Relaxed structures from a DFT study of Mg on In's site at the In core of the 30° Shockley partial in InP (F-43m)

They can include metastable forms and reference structures, such as a clean host or a free molecule. Learned potentials proposed many of the starting structures, and made any amorphous part.

The defect in the dipole's cell (In287MgP288, net moment 1 μB), relaxed in r2SCAN:
576
Lattice="22.3452 -20.4671 0.9988 21.172 20.4671 -0.9253 0 0 16.707" pbc="T T T"
P 13.007 9.787 -0.403
In 27.549 7.22 -0.257
P 27.511 9.778 -0.258
In 15.435 10.628 -0.274
In 29.907 10.641 -0.344
P 15.467 13.19 -0.251
P 17.896 6.387 -0.225
P 25.144 6.371 -0.194
In 20.316 7.225 -0.19
P 20.285 9.782 -0.207
In 22.699 10.627 -0.203
P 22.699 13.184 -0.165
In 17.89 14.04 -0.175
In 25.105 14.035 -0.201
In 25.226 3.812 -0.132
P 17.965 16.6 -0.085
P 25.13 16.591 -0.118
In 20.389 17.468 -0.061
In 15.862 0.441 0.036
In 22.949 0.411 0.032
P 13.523 -0.48 0.141
In 20.706 -2.983 0.174
In 27.999 -2.936 0.244
In 13.55 -3.035 0.293
P 30.529 -7.227 0.396
P 32.962 -3.74 0.376
In 11.176 -6.568 0.482
In 32.946 -6.318 0.488
P 11.227 -4.052 0.493
P 8.737 -7.283 0.618
In 6.347 -3.006 0.736
In 35.399 -2.961 0.838
P 6.393 -0.443 0.871
In 4.06 0.47 0.991
P 42.961 -0.44 1.095
In 40.568 0.426 1.157
P 4.407 3.004 1.243
P 35.641 -0.414 1.257
In 6.86 3.834 1.304
P 6.922 6.39 1.421
In 35.942 3.902 1.499
P 35.971 6.447 1.549
P 9.976 -0.638 1.631
In 9.36 7.206 1.619
P 11.893 2.921 1.719
P 33.532 3.142 1.698
In 31.138 7.287 1.693
P 31.13 9.834 1.728
In 11.795 10.668 1.667
In 14.304 3.825 1.847
In 28.827 3.831 1.843
P 14.245 6.381 1.766
P 28.756 6.394 1.832
P 16.654 9.785 1.825
In 26.311 10.627 1.837
P 21.525 6.376 1.906
In 16.671 7.227 1.854
In 23.938 7.22 1.893
P 23.903 9.779 1.882
In 19.075 10.63 1.88
P 19.093 13.19 1.916
P 26.304 13.184 1.873
In 21.507 14.043 1.933
P 19.185 2.975 1.957
P 26.429 2.966 1.963
In 21.6 3.819 1.972
P 21.567 16.602 2.024
In 23.978 17.468 1.997
P 31.29 -0.484 2.05
P 24.175 -0.439 2.123
In 12.245 0.41 2.143
In 19.351 0.426 2.138
In 26.583 0.404 2.056
In 33.507 0.658 2.15
In 21.94 -16.616 2.244
P 16.948 -0.427 2.187
P 19.533 -17.481 2.287
P 22.007 -14.059 2.332
In 24.423 -13.208 2.34
In 21.998 -6.389 2.34
P 21.932 -3.836 2.267
In 17.104 -2.98 2.3
In 24.348 -2.989 2.272
In 17.204 -13.187 2.39
P 17.203 -10.635 2.423
P 24.447 -10.649 2.372
In 19.612 -9.79 2.374
In 26.868 -9.803 2.419
P 19.586 -7.236 2.358
P 26.86 -7.246 2.389
In 14.753 -6.403 2.446
P 14.71 -3.847 2.408
P 29.244 -3.833 2.361
In 31.676 -2.967 2.438
In 29.281 -6.387 2.464
In 9.963 -3.103 2.476
P 31.727 -10.687 2.564
In 12.373 -9.818 2.562
P 12.357 -7.268 2.607
P 34.162 -7.224 2.603
In 7.532 -6.436 2.714
In 36.596 -6.408 2.825
P 7.56 -3.884 2.774
In 7.825 0.43 2.802
P 36.658 -3.845 2.909
In 39.104 -3.014 3.009
P 2.974 -0.439 3.098
P 39.362 -0.46 3.226
In 0.586 0.437 3.156
In 36.988 0.407 3.312
P 8.136 2.929 3.377
P 37.109 2.976 3.555
In 10.594 3.725 3.746
P 10.585 6.308 3.73
In 34.77 7.27 3.655
In 32.334 3.99 3.791
P 32.341 6.515 3.788
In 13.002 7.211 3.837
P 13.006 9.784 3.776
In 29.923 10.658 3.828
In 27.551 7.24 3.917
P 27.521 9.797 3.919
In 15.431 10.634 3.903
P 15.456 13.199 3.927
P 15.528 2.969 3.972
P 30.006 2.972 3.957
In 17.956 3.816 4.031
In 25.22 3.82 4.035
P 17.889 6.374 3.954
P 25.149 6.379 3.982
In 20.309 7.22 3.989
P 20.287 9.78 3.97
In 22.701 10.631 3.974
P 22.715 13.192 4.011
In 17.882 14.039 4.006
In 25.124 14.051 3.976
In 30.107 0.398 4.122
P 22.815 2.971 4.07
P 17.945 16.598 4.104
P 25.191 16.614 4.058
In 20.366 17.462 4.12
P 27.727 -0.453 4.209
P 20.582 -0.437 4.214
In 15.663 0.425 4.239
In 22.977 0.419 4.198
P 23.131 -17.473 4.331
In 25.552 -16.611 4.338
In 20.723 -2.989 4.349
In 18.334 -16.618 4.386
P 25.628 -14.055 4.433
In 20.8 -13.204 4.426
P 23.21 -7.241 4.437
In 18.379 -6.394 4.449
P 18.32 -3.84 4.382
P 25.568 -3.844 4.383
In 27.991 -2.994 4.422
P 13.222 -0.436 4.369
P 18.391 -14.059 4.467
In 28.053 -13.209 4.501
P 20.814 -10.645 4.461
P 28.09 -10.648 4.519
In 16.001 -9.798 4.522
In 23.23 -9.797 4.457
P 15.976 -7.247 4.517
In 25.63 -6.398 4.465
In 13.477 -2.987 4.475
P 13.6 -10.655 4.617
In 30.517 -9.8 4.633
P 30.529 -7.229 4.573
P 32.991 -3.765 4.573
In 11.114 -6.359 4.669
In 32.954 -6.345 4.673
P 11.058 -3.767 4.687
P 8.732 -7.255 4.794
In 6.434 -2.999 4.905
In 35.443 -2.999 5.005
P 6.738 -0.439 4.996
In 4.293 0.428 5.133
P 42.879 -0.444 5.283
In 33.54 0.666 5.298
P 35.787 -0.465 5.407
In 40.492 0.432 5.357
P 4.446 2.982 5.409
In 6.885 3.817 5.462
P 6.933 6.378 5.585
In 35.962 3.905 5.66
P 35.973 6.449 5.733
P 33.556 3.132 5.844
In 9.365 7.204 5.788
In 11.797 10.664 5.847
P 11.842 2.886 5.927
P 14.231 6.358 5.948
In 31.132 7.298 5.896
P 31.126 9.841 5.909
In 14.276 3.794 6.035
In 28.801 3.834 6.032
P 28.752 6.393 6.001
In 16.659 7.215 6.029
P 16.649 9.777 5.998
In 26.309 10.622 6.016
P 19.192 2.975 6.132
P 26.41 2.968 6.137
In 21.605 3.82 6.15
P 21.526 6.375 6.082
In 23.938 7.219 6.07
P 23.901 9.776 6.06
In 19.072 10.625 6.055
P 19.095 13.185 6.088
P 26.298 13.177 6.057
In 21.509 14.042 6.104
P 31.426 -0.406 6.211
P 21.574 16.602 6.188
In 23.983 17.478 6.154
P 16.969 -0.437 6.285
P 24.149 -0.446 6.312
In 19.365 0.425 6.276
In 26.541 0.414 6.285
In 21.926 -16.613 6.424
P 19.515 -17.479 6.468
P 22.001 -14.056 6.509
In 24.415 -13.197 6.518
P 24.446 -10.641 6.548
P 19.582 -7.236 6.543
In 21.995 -6.392 6.523
P 14.71 -3.857 6.535
P 21.928 -3.838 6.453
P 29.256 -3.819 6.542
In 17.104 -2.989 6.457
In 24.342 -2.995 6.457
In 17.207 -13.186 6.569
P 17.202 -10.633 6.608
In 19.612 -9.791 6.555
In 26.869 -9.796 6.599
P 26.866 -7.236 6.566
In 14.758 -6.412 6.604
In 29.291 -6.382 6.644
In 31.683 -2.939 6.595
In 12.105 0.402 6.565
P 31.729 -10.689 6.739
In 12.373 -9.825 6.699
P 12.359 -7.276 6.696
P 34.164 -7.23 6.79
In 7.526 -6.452 6.904
In 9.927 -3.102 6.917
In 36.594 -6.402 7.013
P 7.528 -3.904 6.997
P 36.645 -3.838 7.117
In 39.086 -2.997 7.196
P 3.003 -0.427 7.185
In 7.682 0.447 7.23
In 0.607 0.437 7.27
P 39.282 -0.438 7.431
In 36.89 0.461 7.566
P 8.091 2.965 7.579
P 9.933 -0.629 7.742
P 37.091 3.012 7.746
In 34.758 7.284 7.838
In 10.562 3.744 7.943
P 10.576 6.322 7.91
In 32.345 3.908 7.964
P 32.35 6.46 7.955
In 12.998 7.213 8.015
P 13.008 9.784 7.954
In 29.907 10.639 8.012
P 15.557 2.975 8.146
P 29.987 3.003 8.133
P 17.895 6.387 8.129
In 27.547 7.217 8.102
P 20.284 9.782 8.147
P 27.512 9.774 8.097
In 15.435 10.631 8.078
P 15.466 13.194 8.101
In 17.971 3.835 8.203
In 25.219 3.815 8.229
P 25.142 6.371 8.162
In 20.315 7.226 8.165
In 22.698 10.627 8.152
P 22.698 13.185 8.189
In 17.89 14.042 8.178
In 25.104 14.036 8.154
P 25.129 16.592 8.237
In 30.166 0.46 8.263
P 22.812 2.966 8.252
P 17.963 16.602 8.268
In 20.386 17.47 8.291
P 20.539 -0.432 8.4
P 27.779 -0.436 8.363
In 15.862 0.441 8.392
In 22.947 0.412 8.391
P 23.139 -17.475 8.496
In 25.561 -16.613 8.496
In 20.706 -2.984 8.528
P 13.523 -0.48 8.495
In 18.327 -16.616 8.571
P 18.391 -14.057 8.647
P 25.632 -14.057 8.598
In 20.799 -13.203 8.606
P 20.818 -10.646 8.638
In 23.232 -9.796 8.636
P 23.216 -7.24 8.614
In 18.365 -6.388 8.629
In 25.635 -6.393 8.643
P 18.297 -3.832 8.561
P 25.578 -3.838 8.56
In 13.55 -3.036 8.648
In 27.998 -2.981 8.605
In 28.061 -13.221 8.668
P 28.091 -10.657 8.693
In 15.985 -9.793 8.702
P 15.956 -7.237 8.699
P 32.976 -3.75 8.742
P 13.574 -10.627 8.796
In 30.518 -9.804 8.809
P 30.528 -7.231 8.753
In 11.176 -6.569 8.836
In 32.948 -6.331 8.848
P 11.227 -4.053 8.848
P 8.737 -7.285 8.972
In 6.347 -3.007 9.091
In 35.415 -2.931 9.198
P 6.393 -0.443 9.225
In 4.059 0.469 9.344
P 42.947 -0.437 9.44
In 40.55 0.426 9.499
P 35.613 -0.394 9.602
P 4.407 3.004 9.597
In 6.86 3.834 9.658
P 6.922 6.389 9.775
In 35.92 3.892 9.863
P 35.969 6.441 9.906
P 9.976 -0.638 9.985
P 33.519 3.128 10.038
In 9.36 7.206 9.973
In 11.795 10.668 10.023
P 11.893 2.921 10.073
P 14.245 6.381 10.121
In 31.144 7.282 10.06
P 31.131 9.829 10.082
In 14.305 3.824 10.201
P 28.761 6.384 10.183
In 16.67 7.228 10.207
P 16.653 9.787 10.178
P 23.903 9.778 10.237
In 19.074 10.633 10.234
In 26.31 10.627 10.191
P 26.304 13.184 10.227
P 19.186 2.975 10.312
P 26.428 2.966 10.321
In 21.601 3.819 10.331
In 28.827 3.822 10.263
P 21.525 6.375 10.261
In 23.938 7.219 10.252
P 19.091 13.192 10.27
In 21.505 14.045 10.286
P 31.266 -0.449 10.366
P 21.564 16.604 10.376
In 23.975 17.47 10.35
P 16.951 -0.427 10.542
P 24.183 -0.441 10.477
In 12.245 0.41 10.498
In 19.354 0.426 10.496
In 26.587 0.412 10.459
P 19.524 -17.482 10.64
In 21.933 -16.618 10.596
P 21.931 -3.836 10.621
In 24.347 -2.991 10.634
P 22.005 -14.061 10.685
In 17.2 -13.19 10.747
In 24.421 -13.209 10.693
P 24.445 -10.651 10.726
In 19.611 -9.791 10.728
P 19.585 -7.236 10.712
P 26.857 -7.247 10.744
In 21.998 -6.39 10.696
P 29.234 -3.838 10.724
In 17.105 -2.98 10.655
In 33.515 0.663 10.685
P 17.202 -10.636 10.777
In 26.866 -9.805 10.773
In 14.753 -6.404 10.8
In 29.279 -6.393 10.822
P 14.71 -3.847 10.762
In 9.963 -3.104 10.83
In 31.653 -2.949 10.766
P 31.727 -10.687 10.92
In 12.374 -9.82 10.918
P 12.357 -7.269 10.961
P 34.164 -7.225 10.962
In 7.533 -6.438 11.069
P 7.559 -3.886 11.128
In 36.596 -6.402 11.178
In 7.824 0.43 11.155
P 36.659 -3.842 11.266
In 39.103 -3.009 11.363
P 2.967 -0.437 11.449
In 0.577 0.436 11.504
P 39.368 -0.459 11.575
In 36.979 0.379 11.673
P 8.136 2.929 11.73
P 37.096 2.961 11.911
In 34.77 7.269 12.014
In 10.594 3.725 12.1
P 10.585 6.308 12.084
P 32.345 6.506 12.149
P 13.006 9.784 12.131
In 32.371 3.974 12.167
In 13.002 7.212 12.191
In 29.926 10.654 12.185
P 15.528 2.969 12.326
P 30.032 2.961 12.332
P 17.889 6.374 12.307
P 25.153 6.375 12.336
In 20.309 7.221 12.343
In 27.555 7.239 12.272
P 20.286 9.78 12.323
P 27.523 9.795 12.27
In 15.431 10.636 12.256
In 22.701 10.632 12.328
P 15.455 13.199 12.28
In 25.123 14.052 12.329
P 22.821 2.969 12.425
In 17.956 3.817 12.384
In 25.228 3.815 12.41
P 22.714 13.193 12.363
In 17.88 14.041 12.36
P 25.189 16.615 12.41
In 30.15 0.374 12.531
P 17.943 16.6 12.459
In 20.363 17.464 12.474
P 20.592 -0.435 12.569
P 27.747 -0.446 12.583
In 15.663 0.425 12.592
In 22.991 0.418 12.562
P 23.128 -17.474 12.682
In 18.314 -16.626 12.739
In 25.549 -16.611 12.691
P 18.322 -3.839 12.736
P 25.568 -3.843 12.741
In 20.725 -2.987 12.706
P 13.223 -0.436 12.723
P 18.39 -14.064 12.82
P 25.628 -14.055 12.786
In 20.797 -13.206 12.779
P 20.814 -10.647 12.814
In 23.229 -9.797 12.811
P 23.21 -7.241 12.792
In 18.38 -6.392 12.803
In 25.63 -6.397 12.822
In 13.477 -2.987 12.829
In 27.989 -2.987 12.792
In 28.053 -13.208 12.855
P 28.091 -10.647 12.873
In 16.002 -9.798 12.877
P 15.977 -7.246 12.871
P 30.532 -7.223 12.929
P 32.988 -3.739 12.908
P 13.602 -10.655 12.972
In 30.518 -9.795 12.987
In 11.114 -6.36 13.023
In 32.951 -6.316 13.02
P 11.059 -3.768 13.041
P 8.733 -7.259 13.148
In 6.433 -2.999 13.258
P 6.735 -0.439 13.348
In 35.45 -2.978 13.365
In 4.289 0.429 13.485
In 33.589 0.627 13.489
P 42.88 -0.443 13.637
In 40.491 0.429 13.71
P 35.85 -0.477 13.806
P 4.444 2.983 13.761
In 6.883 3.817 13.815
P 6.933 6.379 13.938
In 35.942 3.899 14.016
P 35.98 6.447 14.087
In 9.364 7.206 14.141
P 33.569 3.09 14.218
In 11.794 10.673 14.197
P 11.842 2.886 14.28
P 14.231 6.358 14.302
In 31.139 7.291 14.257
P 31.13 9.837 14.265
In 14.275 3.794 14.389
In 28.83 3.836 14.416
P 21.528 6.375 14.435
P 28.755 6.398 14.351
In 16.659 7.215 14.382
In 23.941 7.218 14.423
P 16.649 9.777 14.351
P 23.902 9.776 14.412
In 19.072 10.625 14.409
In 26.309 10.621 14.368
P 19.094 13.185 14.442
P 26.298 13.177 14.409
P 19.193 2.975 14.485
P 26.431 2.961 14.496
In 21.607 3.819 14.504
In 21.509 14.043 14.457
P 21.573 16.603 14.541
In 23.983 17.478 14.508
P 16.971 -0.436 14.638
P 31.508 -0.34 14.599
In 19.368 0.425 14.628
P 24.174 -0.439 14.672
In 26.584 0.401 14.694
P 19.512 -17.48 14.817
In 21.922 -16.614 14.776
P 21.932 -3.836 14.807
In 17.104 -2.988 14.81
In 24.347 -2.988 14.819
P 22.001 -14.056 14.862
In 17.208 -13.186 14.921
In 24.415 -13.197 14.871
P 24.448 -10.64 14.902
In 19.614 -9.789 14.908
P 19.585 -7.234 14.897
P 26.871 -7.233 14.92
In 21.997 -6.39 14.877
P 14.711 -3.856 14.888
P 29.266 -3.804 14.899
In 31.679 -2.855 14.915
In 12.104 0.402 14.918
P 17.205 -10.632 14.962
In 26.871 -9.792 14.952
P 12.36 -7.275 15.05
In 14.759 -6.411 14.957
In 29.293 -6.362 14.996
P 31.728 -10.687 15.093
In 12.374 -9.823 15.052
P 34.16 -7.221 15.137
In 7.527 -6.452 15.256
P 7.528 -3.904 15.349
In 9.927 -3.102 15.269
In 36.593 -6.407 15.368
P 36.647 -3.848 15.471
P 3.003 -0.427 15.54
In 39.084 -2.996 15.553
In 0.607 0.437 15.625
In 7.681 0.447 15.582
P 39.313 -0.442 15.804
In 36.925 0.46 15.918
P 8.091 2.966 15.932
P 9.932 -0.628 16.095
P 37.101 3.011 16.098
In 34.761 7.287 16.183
In 10.562 3.744 16.296
In 32.323 3.892 16.292
P 10.575 6.322 16.262
P 32.362 6.452 16.317
In 12.998 7.215 16.367
P 15.557 2.975 16.499
P 29.996 2.968 16.482
Mg 30.232 0.465 16.616
P 22.815 2.966 16.603
In 17.971 3.835 16.555
P 27.865 -0.406 16.745
P 23.138 -17.474 16.848
In 25.561 -16.613 16.849
P 20.539 -0.431 16.752
In 18.333 -16.615 16.924
P 18.297 -3.831 16.914
P 25.587 -3.837 16.914
P 18.395 -14.056 17
P 25.632 -14.056 16.951
In 20.802 -13.202 16.959
In 28.061 -13.22 17.021
P 28.092 -10.656 17.046
P 20.82 -10.645 16.992
In 23.234 -9.794 16.989
P 23.219 -7.239 16.968
In 18.366 -6.387 16.982
In 25.638 -6.389 16.995
P 13.577 -10.624 17.149
In 15.987 -9.791 17.054
P 15.957 -7.235 17.052
In 30.518 -9.799 17.161
